{"compound": "clean TiN(100)", "system": "MoO2Cl2 adsorbed on a full inhibitor layer of trimethoxy(phenyl)silane (bound by SiPh(OMe)3 → SiC8H11O2* + CH3O*; 1.1 per nm²), in-plane cell area 1.78 nm², pressure of the gas 10 Pa", "method": "transition-state theory on optB88-vdW//r2SCAN+rVV10", "remark": "not checked against measurements; its electronic state is in doubt; with estimated vibrations", "log10(equilibrium coverage) of the molecularly adsorbed species at 400 °C, as a fraction of sites and with reactions neglected": 0.0}